{"compound": "(110) half-Heusler MnNiAs surface", "system": "10.0 Å film", "method": "DFT (r2SCAN)", "N(E) within ~0.2 eV of EF [states/eV per atom]": 0.402, "maximum local spin moment [Bohr magnetons]": 4.094}
{"compound": "MnP-type PdGe", "space_group": "Pnma, #62", "system": "neutral vacant Ge site (Va_Ge), 32-atom cell", "method": "DFT (r2SCAN)", "mean radial displacement of the defect's first coordination shell (positive outward) [Å]": -0.004, "maximum change in position of a host atom [Å]": 0.106}
{"compound": "Mg3ZnO4", "space_group": "R-3m", "system": "neutral Zn vacancy, 32-atom cell", "method": "DFT-PBE", "mean radial displacement of the defect's first coordination shell (positive outward) [Å]": 0.084, "maximum change in position of a host atom [Å]": 0.098}
{"compound": "trigonal Ga₂AlAs₂Sb", "space_group": "P3m1, #156", "system": "Mg replacing Ga (Mg_Ga) (next to 1 As and 3 Sb), 1 in 8", "method": "DFT-PBE", "remark": "doubtful: the moment doesn't fit the electron count, so bands are partly filled on this k-mesh", "total spin magnetic moment of the cell [Bohr magnetons]": 0.662, "maximum local spin moment [Bohr magnetons]": 0.073}
{"compound": "MgZnGe2O6", "space_group": "R3", "system": "neutral Zn-on-Ge antisite (site 1 of 2), 40-atom cell, from the pure elements", "method": "MACE-MPA-0 (machine-learned potential)", "formation energy [eV]": 3.6}
{"compound": "(112̄0) hexagonal intermetallic BaLu₂Zr surface", "space_group": "P6̄m2, #187", "system": "6.9 Å film", "method": "DFT-PBEsol", "N(E) within ~0.2 eV of EF [states/eV per atom]": 1.437}
{"compound": "orthorhombic niobium vanadium carbide (Nb₂VC₃)", "space_group": "Immm, #71", "method": "DFT-PBEsol", "D_calc [g/cc]": 7.319, "mean NN distance [Å]": 2.150, "a-axis length [Å]": 3.075, "unit-cell edge length b [Å]": 4.366, "c-axis lattice parameter [Å]": 9.220, "average distance from Nb to its 6 nearest neighbors [Å]": 2.193}
{"compound": "zinc-blende InAs", "space_group": "F-43m", "system": "neutral In vacancy, 32-atom cell, In-rich", "method": "DFT (r2SCAN)", "formation energy [eV]": 4.0}
{"compound": "(110) orthorhombic SnSiO₄ surface", "space_group": "C222₁, #20", "system": "10.2 Å film", "method": "DFT-PBEsol", "specific surface energy [J/m^2]": 0.5}
{"compound": "rhombohedral potassium rubidium tin oxide (KRbSn₂O₃)", "space_group": "R3̄m, #166", "system": "neutral vacant O site (Va_O), 28-atom cell", "method": "DFT-PBEsol", "calculated widest band gap in the vicinity of the Fermi level [eV]": 0.438, "calculated energy separation between the highest filled and lowest empty states [eV]": 0.438}
{"compound": "(100) tetragonal Si₃C₂Ge surface", "space_group": "I4̄m2, #119", "system": "6.5 Å film", "method": "DFT-PBEsol", "N(E) within ~0.2 eV of EF [states/eV per atom]": 0.204}
{"compound": "SnGeO4", "space_group": "Cmmm", "method": "rigid-ion Morse (force field)", "B0 [GPa]": 247}
{"compound": "orthorhombic Cs₂Pb₂Cl₃Br₃", "space_group": "Amm2, #38", "method": "PET-MAD-S 1.6 (machine-learned potential)", "enthalpy of formation [eV atom⁻¹]": -1.7}
{"compound": "trigonal scandium gallium oxide (ScGa₃O₆)", "space_group": "P3̄m1, #164", "system": "neutral native Ga interstitial (Gaᵢ), 30-atom cell, from the pure elements", "method": "DFT-PBEsol", "remark": "doubtful: it includes the strain energy of another functional's geometry", "formation energy [eV]": 3.1}
{"compound": "orthorhombic tantalum niobium carbide (Ta₂NbC₃)", "space_group": "Immm, #71", "system": "(010) surface plane, 8.9 Å film", "method": "DFT (LDA)", "remark": "doubtful: it includes the strain energy of another functional's geometry", "specific surface energy [J/m^2]": 1.9}
{"compound": "hafnium carbide (HfC)", "system": "(110) film, about 10 Å thick", "method": "DFT (LDA)", "Fermi-level density of states [states/eV per atom]": 0.336}